rev-vdW-DF2 gives the band of the skeletal bend at N bonded to two C, Hf and Si (one mode per cell) at the reacting site after the step Hf-O-H* + SiH(NMe2)3 → Hf-O-SiH(NMe2)2* + HNMe2 (earlier: HfCl4 binds at O-H and loses Cl as HCl, then H2O replaces the grafted group's Cl with OH, releasing HCl (three times)) on (101) surface of α-cristobalite SiO2 with 4.9 Q³ silanols/nm² (A_cell = 1.6 nm²) (remark: such values missed their lab check in r2SCAN+rVV10; the product may have lower forms) a wave number (harmonic) of 409 cm-1.
r2SCAN meta-GGA gives palladium diffusion by exchange with a vacancy in hexagonal VN (P-6m2, no. 187) (substituting for N, as a complex with a vacant N site) a palladium Bader net charge in the minimum-energy state of -0.57 e, a magnetic moment of the palladium atom in the minimum-energy configuration of 0.05 Bohr magnetons, a ground-state relaxation volume of 12.3 Å3, a nearest palladium-vanadium separation in the lowest-energy state of 2.24 Å and a nearest palladium-nitrogen separation in the lowest-energy state of 2.29 Å.
transition-state theory on RPBE gives a single P adatom on bare CoSi2(111), ending in a Si-Co-Si trilayer (remark: the same calculation in r2SCAN+rVV10 missed its lab check on barriers; the prefactor is assumed, and may be tenfold off) a Γ_hop per path in the easiest direction at 25 °C of 920000 s⁻¹, a Γ_hop per path in the easiest direction at 100 °C of 2.7e+07 s⁻¹, a Γ_hop per path in the easiest direction at 250 °C of 1.4e+09 s⁻¹ and a Γ_hop per path in the easiest direction at 400 °C of 1.3e+10 s⁻¹.
DD-PBE0 on HSE06 geometries gives a magnesium-for-boron substitution in c-BN (charge 0, spin 1/2, about C3v symmetry, nucleus: B with 4 N at 1.50 to 1.59 Å, 3.23 Å from the atom with the most spin, mean of 6 alike) (remark: the sign means little, as η is near 1) an e²qQ/h for ¹¹B of -0.58 MHz.
PBEsol on HSE06 geometries gives an yttrium–hydrogen defect pair (Y_Hf–H_i) in orthorhombic HfO2 (Pca21, no. 29) (charge +1, spin 1/2, about C1 symmetry, nucleus: Hf with 7 O at 2.09 to 2.25 Å, 2.1 Å from the atom with the most spin) (remark: the electron may be partly the host's own) a Voronoi spin population of the atom of -0.008 electrons.
r²SCAN molecular dynamics predicts that a recoiling Al atom in Al2O3 (corundum structure, bonded to 6 O, 190-atom cell at 0 K, kicked along [0.22 -0.47 0.25 1], 41° from pointing at a bonded neighbour, on a line that passes 0.7 Å from the Al atom 2.6 Å ahead) (remark: this method missed its lab check in oxides; an atom ends near the limit at which its site counts as vacant; not every stronger kick left damage) has an E_d (Frenkel defect, not necessarily of the primary knock-on atom) of 37.4 eV.
r2SCAN meta-GGA gives a chlorine–sulfur defect pair (Cl_O–S_O) in monoclinic Ga2O3 (q = +1, 3-fold coordinated O site, host O–Ga bond lengths 1.84–1.94 Å) (remark: such values missed their lab check, which had only other elements) an initial-state Ga 2p core-level binding energy shift relative to the pristine crystal for an atom 1.8 Å from the defect center of 0.99 eV, an initial-state Ga 2p ΔBE referenced to the defect-free host (1 atom, distance to defect center 2.6 Å, algebraic minimum over 2 nonequivalent sites at that distance) of 0.37 eV, a Ga 2p BE(defective) − BE(pristine), initial state only, single atom, higher-valued of 2 kinds of site at 2.6 Å from the defect centre of 0.69 eV, an initial-state Ga 2p core-level binding energy shift relative to the pristine crystal for an atom 2.8 Å from the defect center of 1.12 eV, an initial-state Ga 2p ΔBE referenced to the defect-free host (1 atom, distance to defect center 3.6 Å, algebraic minimum over 2 nonequivalent sites at that distance) of 0.51 eV and a Ga 2p BE(defective) − BE(pristine), initial state only, single atom, higher-valued of 2 kinds of site at 3.6 Å from the defect centre of 0.79 eV.
ωB97M-V//ωB97X-D3(BJ) gives the gas-phase dissociative ionization e⁻ + BMe2(CH2SiMe3) → BMe(CH2SiMe3)⁺ + CH3 + 2 e⁻ (remark: not checked against measurements) a thermochemical threshold at 0 K of 9.77 eV.
rev-vdW-DF2 gives the band of the C-C stretch of CH bonded to two C and Mo (mixed with the bend of CH bonded to two C and two Mo; the highest in wavenumber of 3 such; 2 modes per cell) at the reacting site after the step aniline → NHPh* + H* (aniline dissociates at a bond to H) on bare molybdenum (110) substrate (A_cell = 1.1 nm²) (remark: such values missed their lab check in r2SCAN+rVV10; the product may have lower forms) an intensity-weighted mean harmonic frequency of 1393 cm-1.
r²SCAN + T-matrix and Boltzmann transport gives an iron-for-indium substitution in rhombohedral GaInZnO4 (R3m, no. 160) (modeled as ordered, net defect charge +2 e, 2S = 3, defects at 1 × 10²⁶ m⁻³, scattering by free carriers omitted) (remark: this method missed its lab check on dopants that give free carriers; the defect's scattering is probably a little low; leaves out scattering by the defect's spin or reorientation; the change in the bonds probably reaches beyond the atoms calculated; the real, disordered material conducts heat much less well) an average phonon-defect relaxation rate 1/τ at 1.5 THz, force-constant change only of 3.4 ns⁻¹.
TASK gives missing O atom near the interface of amorphous La2O3 with amorphous SiO2 (at a depth of 6.1 Å in amorphous La2O3 from interface 1, 4-fold coordinated by La) (remark: one site in one model; a nearby site is lower; a lower state of another sort isn't counted; includes a wider rearrangement of the stack; not converged with the cell's size; a lower structure may be missing; the same calculation in HSE06 missed its lab check) an effective electron correlation energy, U_eff, of the defect in charge state +1 of 1.11 eV.
HSE06 on r²SCAN geometries gives an In atom (neighbours O at 2.13, 2.16, 2.19, 2.22, 2.25 and 2.37 Å; nearest metal In at 3.26 Å; 2.53 Å from the defect) at interstitial H (charge +1; as a hydroxyl; nearest metals In at 2.5 Å, In at 2.7 Å, In at 2.7 Å, In at 2.8 Å and In at 2.9 Å) in a-In-Ga-O (cation ratio In:Ga = 2:1) (remark: such values missed their lab check, which had only other elements; a learned potential made the glass) a nuclear quadrupole interaction constant C_Q(¹¹⁵In) of 190 MHz and a η_Q of 0.47.
r²SCAN+rVV10 gives a 4-atom In cluster on bare NiAl(110) (lowest form found, unreacted with the surface) (remark: this method missed its lab check) a per-atom dissociation energy of the supported cluster into isolated adatoms of 0.16 eV, an energy required to detach a single atom from the cluster onto the bare surface as an isolated adatom of 0.27 eV, an E_b = (E_slab + n E_atom − E_cluster/slab)/n of 3.01 eV and an energy cost of dividing into two surface-bound clusters with 2 and 2 atoms of 0.39 eV.
r²SCAN+rVV10 gives the reaction NH3 → NH2* + H* (dissociative adsorption) on InAs(110) surface without adsorbates (lateral cell area of 1.57 nm²) (remark: this method missed its lab check on barriers) a surface reaction barrier from the adsorbed reactant, E_act of 2.14 eV, an energy of the transition state above the separated reactants of 0.98 eV and an E_a,rev of 0.44 eV.
r2SCAN meta-GGA predicts that a near-interface Si dangling bond with three Si back-bonds at HfSiO4/Si(001) (0.5 Å into the Si from interface 2, the lower (001) face of Si against HfSiO4, total charge 0, reaction: Si• + H2O → Si-OH + H) (remark: one path at one site in one model; the released atom ends up bonded, not free; an end point may not be fully relaxed; the path dips below its start; the path dips below its end; not checked against measurements) has an energy change of the reaction (products minus reactants) of -0.25 eV.
r2SCAN meta-GGA gives a substrate-free layer, 0.94 nm thick, parallel to the (112) plane of tetragonal HfAl3 (I4/mmm, no. 139) (D0_22 structure, 4 atomic layers thick) (remark: not checked against measurements) an E − E_bulk per atom at 0 K of 0.366 eV per atom and a surface excess energy based on nominal area at 0 K of 1.62 J/m^2.
LC-ωPBE-D3(BJ)/SMD//B3LYP-D4 gives the reaction of Mo(O)2(OH)(NHMo(O)2(OH)) with H2O in water to yield Mo(O)2(OH)(NH2) and Mo(O)2(OH)2 (non-ionized species at 1 mol·L⁻¹ in pure water, solvent not modeled explicitly) (remark: checked against only a few measurements) a Gibbs free energy of reaction at 25 °C of -65.4 kJ/mol.
r²SCAN on r²SCAN+rVV10 geometries gives an O atom (bonded to C; one of 3 alike) of intact adsorbed Co(CO)3(NO) on bare Cu(111) slab (surface coverage 1.14 nm⁻²) a Bader charge on O in the ground state of -1.15 e, a Bader atomic charge q(O) in the core-hole final state, hole charge counted of -0.73 e, a core-hole-induced increase in the adsorbate's Bader electron count (overestimates CT) of 0.81 and a CLS_max − CLS_min for O 1s over like atoms (initial state) of 0.31 eV.
PBE0-D3(BJ) on r²SCAN+rVV10 geometries predicts that the reaction Si-O + H2 → Si-H + H-O of one molecule with one Si-O bond in amorphous SiO_x network with stoichiometry x = 1.75 (represented by Si40O70) (search over bonds of this kind, lowest result) (remark: barely checked against measurements; the glass is a bond-switching model; probably about 0.2 eV too low, to judge by coupled cluster on molecules) has a transition-state energy relative to the gas-phase molecule and pristine glass of 1.75 eV.
r²SCAN+rVV10 gives perovskite BaTiO3 with 2 Pb for Ba in 8 formula units (one quasi-random cell, stress-free, space group Cm) (remark: not checked against measurements) a Ba effective coordination number of 11.8, a maximum displacement of barium atoms from their ideal sites of 0.12 Å, an average bond length at the Ti sites of 1.948 Å, a shortest bond distance involving titanium of 1.826 Å, a Ti effective coordination number of 5.2 and a maximum displacement of titanium atoms from their ideal sites of 0.21 Å.
r²SCAN + transition-state theory with a kT/h prefactor gives an O vacancy near the interface of SiO2 on the ±c polar faces of 4H-SiC (3.1 Å into the amorphous SiO2 from interface 1, the Si face, (0001), of 4H-SiC against SiO2, total charge +1, reaction: Si-H-Si → Si-Si + H on a nearby anion) (remark: one path at one site in one model; not checked against measurements) a log10 k_f (k_f in s⁻¹, ZPE-corrected) at 125 °C of -16.5, a log10 k_f (k_f in s⁻¹, ZPE-corrected) at 400 °C of -4.3, a log10 of the reverse-reaction rate per second with zero-point vibrational energy correction, 125 °C of -11.4 and a log10 of the reverse-reaction rate per second with zero-point vibrational energy correction, 400 °C of -1.2.
HSE06 on r²SCAN geometries predicts that an In atom (neighbours O at 2.06, 2.08 and 2.08 Å; nearest metal In at 3.27 Å; 2.82 Å from the defect) with the most spin in its sphere at an O vacancy holding one H (charge 0; as H on metal; the missing O was bonded to 1 Ga and 2 Zn; nearest metals Ga at 1.9 Å, Zn at 2.0 Å, Zn at 2.3 Å, In at 2.8 Å and Zn at 3.5 Å) in amorphous mixed oxide of indium, gallium and zinc in the atomic proportions 1:1:4 (remark: a learned potential made the glass; it may ionize in a larger cell; this form is never the stable one in HSE06) has a s-orbital spin population in the atom's PAW sphere of 0.173 electrons, a p spin population ρ_p inside the atom's PAW sphere of 0.081 electrons and a n_d↑ − n_d↓ in the atom's PAW sphere of 0.006 electrons.
HSE06 on r²SCAN geometries predicts that an O atom (bonded to 3 Ga at 1.88 to 2.18 Å) in a-In-Ga-O (cation ratio In:Ga = 1:5) (defect-free, melt-quenched sample 4) (remark: such values missed their lab check; a learned potential made the glass) has a C_Q(¹⁷O) of 4.23 MHz.
binary-encounter-Bethe (BEB) theory on G0W0 levels//ωB97X-D3(BJ) gives gaseous Si(NMe2)3(OMe) (name: tris(dimethylamino)(methoxy)silane) (remark: this method missed its lab check) a maximum total ionisation cross section by electron impact of 34.0 Å².
r²SCAN+rVV10 gives a tetragonal P4mm BaTiO3(001) ferroelectric capacitor with Cr(001) electrodes under short-circuit boundary conditions (16 cation planes thick, ending in TiO2 below and BaO above, bcc Cr strained to fit the film, abrupt single-domain model, polarized away from the top interface, reached by spontaneous reversal from the opposite polarity, at the interface that the polarization points away from) (remark: not checked against measurements) a density of atomic contacts across the interface between film-side O and electrode-side Cr of 6.4 per nm², a smallest interatomic separation between film-side O and electrode-side Cr of 1.75 Å, a ⟨d⟩ of O(film)–Cr(electrode) contacts of 1.75 Å, a density of atomic contacts across the interface between film-side Ba and electrode-side Cr of 31.8 per nm², a smallest interatomic separation between film-side Ba and electrode-side Cr of 2.76 Å and a ⟨d⟩ of Ba(film)–Cr(electrode) contacts of 3.49 Å.
r²SCAN on HSE06 geometries gives an indium-for-tin substitution in cassiterite (SnO2) (charge 0, spin 1/2, about Cs symmetry, nucleus: O with 2 Sn at 2.15 to 2.17 Å and 1 In at 2.29 Å, with the most spin) (remark: in a test radical the isotropic part was over 25% off the all-electron value) an a_iso(¹⁷O) of -72.0 MHz and an axial component of the ¹⁷O hyperfine tensor, (A∥ − A_iso)/2 of -92.5 MHz.
PBEsol on HSE06 geometries gives Cr on Al's site in wurtzite AlN (P63mc) (charge 0, spin 3/2, about Cs symmetry, nucleus: Al with 4 N at 1.89 to 1.90 Å, 3.11 Å from the atom with the most spin, mean of 2 alike) an aluminum-27 nuclear quadrupole coupling eQV_zz/h of 2.03 MHz and a Voronoi spin population of the atom of 0.011 electrons.
r²SCAN ΔSCF on r²SCAN+rVV10 geometries predicts that a surface Ti atom (bonded to 7 Si, and to O and C of the adsorbate; level with the adsorbate-free surface's top heavy atom) beside reacted Mo(CO)6 (split into C6MoO5 (on Si and Ti) and O (on Si and Ti)) on bare C54-TiSi2(001) (coverage 0.64 per nm²) (remark: its lab check passed, but had no case like this; the thin slab distorts; the surface is metastable, as it has a lower form; its calibration, in a metal, may not carry over; other products may be lower) has a BE(Ti 2p3/2) relative to the Fermi edge with single-line experimental calibration of 454.03 eV.
DFT (PBEsol) gives the band of the bend of CH bonded to two C and Ru (mixed with the C-C stretch of CH bonded to two C and Ru; the highest in wavenumber of 6 such; 2 modes per cell) at the reacting site after the step RuCp2 → C10H9Ru* + H* (RuCp2 dissociates at a C-H bond of a ring) on bare ruthenium (0001) substrate (A_cell = 1.0 nm²) (remark: not checked against measurements; the product may have lower forms) an out-of-plane IR intensity per cell of 0.5 km/mol.
HSE06 on r²SCAN geometries gives an In atom (neighbours O at 2.12, 2.13, 2.15 and 2.18 Å; H at 1.79 Å; nearest metal Zn at 3.09 Å; 1.79 Å from the defect) at an O vacancy holding one H (charge +1; as H on metal; the missing O was bonded to 2 In and 1 Zn; nearest metals Zn at 1.8 Å, In at 2.1 Å, In at 2.6 Å, In at 3.7 Å and Zn at 3.8 Å) in amorphous In-Zn oxide (In:Zn = 2:1) (remark: such values missed their lab check, which had only other elements; a learned potential made the glass; includes a lasting rearrangement of the glass) a nuclear quadrupole interaction constant C_Q(¹¹⁵In) of 226 MHz and a η_Q of 0.85.
LAK on r²SCAN geometries gives an O atom (neighbours Ga at 1.83 Å (which has 4 O), Ga at 2.00 Å (4 O), In at 2.22 Å (6 O); 5.35 Å from the defect) at an O vacancy holding one H (charge 0; as H on metal; the missing O was bonded to 1 Ga and 3 Zn; nearest metals Zn at 1.5 Å, Ga at 2.0 Å, Zn at 2.5 Å, Ga at 3.1 Å and Zn at 3.1 Å) in amorphous mixed oxide of indium, gallium and zinc in the atomic proportions 1:3:6 (remark: not checked against measurements; a learned potential made the glass; this form is never the stable one in HSE06) a ¹⁷O Fermi contact term of -40.4 MHz, a smallest-magnitude principal value of the ¹⁷O hyperfine tensor of -30.3 MHz, a ¹⁷O hyperfine principal value (intermediate in magnitude) of -30.8 MHz and a principal ¹⁷O HFCC (largest in magnitude) of -60.2 MHz.
HSE06//r²SCAN+rVV10 predicts that the reaction HF(g) → HF(surface, split or whole) on rearranged bare monoclinic ZrO2(001) after adsorption of 11.2 HF/nm² (A = 1.07 nm² per surface cell) (remark: not checked against measurements; a rebuilt layer, which a real surface needn't reach) has an average ΔE of reaction over the coverage range from zero to the present coverage of -1.44 eV and an average reaction energy from 8.4 per nm² to this coverage of -0.99 eV.